DFT results

r2SCAN gives pyrochlore silver tantalate (-2.4% equibiaxial strain in (110)) a mean biaxial stress (tension positive) of -6.352 GPa.